{"formula": "Sn₀.₇₅Ga₀.₁₃Zn₀.₁₂O₁.₈₁ glass", "xc": "r2SCAN+rVV10", "remark": "a learned potential made the glass", "material density [g/cc]": 6.34}
{"formula": "Ge₀.₇₉Bi₀.₂₁O₁.₉ glass", "xc": "r2SCAN+rVV10", "remark": "a learned potential made the glass", "material density [g/cc]": 4.895, "E [GPa]": 49.159, "⟨CN_cation⟩": 4.290, "average bond distance [Å]": 1.877, "formation energy relative to the pure elements [eV atom⁻¹]": -1.658}
{"formula": "amorphous 66.7SiO2·18Sc2O3·15.3La2O3", "xc": "a learned potential", "mass density ρm [g/cc]": 3.737, "atomic density [atoms/nm³]": 71.864, "⟨CN_cation⟩": 5.234}
{"formula": "InGaZnOx glass (In:Ga:Zn = 38:32:30)", "xc": "r2SCAN+rVV10", "remark": "a learned potential made the glass", "material density [g/cc]": 6.082, "E [GPa]": 104.243, "⟨CN_cation⟩": 4.864, "average bond distance [Å]": 2.033, "formation energy relative to the pure elements [eV atom⁻¹]": -1.794}
{"formula": "amorphous Mn75B25", "xc": "DFT-r2SCAN", "remark": "a learned potential made the glass", "material density [g/cc]": 6.172, "⟨CN⟩": 11.95, "average bond distance [Å]": 2.542, "formation energy relative to the pure elements [eV atom⁻¹]": 0.038}
{"formula": "amorphous Nb59Ta41 oxide", "xc": "r2SCAN+rVV10", "remark": "a learned potential made the glass", "material density [g/cc]": 5.661, "E [GPa]": 79.130, "⟨CN_cation⟩": 5.560, "average bond distance [Å]": 1.951, "formation energy relative to the pure elements [eV atom⁻¹]": -2.918}
{"formula": "amorphous Si54Zr25Al21 oxynitride with 51% N", "xc": "r2SCAN+rVV10", "remark": "a learned potential made the glass", "material density [g/cc]": 3.62}
{"formula": "non-crystalline Fe₀.₇₆P₀.₁₅B₀.₀₉", "xc": "DFT-r2SCAN", "remark": "a learned potential made the glass", "material density [g/cc]": 7.100, "⟨CN⟩": 11.995, "average bond distance [Å]": 2.511, "formation energy relative to the pure elements [eV atom⁻¹]": -0.085}
{"formula": "Hf₀.₅₃Si₀.₄₇Ox glass", "xc": "r2SCAN+rVV10", "remark": "a learned potential made the glass", "material density [g/cc]": 5.896, "E [GPa]": 101.541, "⟨CN_cation⟩": 5.172, "average bond distance [Å]": 1.926, "formation energy relative to the pure elements [eV atom⁻¹]": -3.325}
{"formula": "silicon aluminum zirconium oxynitride glass (Al/(Si+Al+Zr) = 0.15, Zr/(Si+Al+Zr) = 0.13, N/(N+O) = 0.54)", "xc": "r2SCAN+rVV10", "remark": "a learned potential made the glass", "material density [g/cc]": 3.264, "E [GPa]": 177.761, "⟨CN_cation⟩": 4.288, "average bond distance [Å]": 1.803, "formation energy relative to the pure elements [eV atom⁻¹]": -1.982}
{"formula": "Li₂O-GeO₂ glass (molar ratio 5:95)", "xc": "r2SCAN+rVV10", "remark": "a learned potential made the glass; the cells have voids", "material density [g/cc]": 3.62}
{"formula": "Si₀.₅₃Al₀.₃₃Mg₀.₁₄O₁.₇ glass", "xc": "r2SCAN+rVV10", "remark": "a learned potential made the glass", "material density [g/cc]": 2.609, "E [GPa]": 90.113, "⟨CN_cation⟩": 4.197, "average bond distance [Å]": 1.743, "formation energy relative to the pure elements [eV atom⁻¹]": -3.025}
{"formula": "Hf₀.₄Zr₀.₄Ba₀.₂O₁.₈ glass", "xc": "r2SCAN+rVV10", "remark": "a learned potential made the glass", "material density [g/cc]": 6.85}
{"formula": "silicon oxynitride glass (N/(N+O) = 0.64)", "xc": "r2SCAN+rVV10", "remark": "a learned potential made the glass", "material density [g/cc]": 2.90}
{"formula": "S₀.₅₈Sb₀.₂₄Ge₀.₁₈ glass", "xc": "r2SCAN+rVV10", "remark": "a learned potential made the glass", "material density [g/cc]": 3.660, "E [GPa]": 19.520, "⟨CN⟩": 2.610, "average bond distance [Å]": 2.398, "formation energy relative to the pure elements [eV atom⁻¹]": -0.217}
{"formula": "Te₀.₇₂₂Ge₀.₁₃Se₀.₀₉₈Si₀.₀₅ glass", "xc": "a learned potential", "mass density ρm [g/cc]": 5.152, "atomic density [atoms/nm³]": 28.032, "⟨r⟩": 2.525}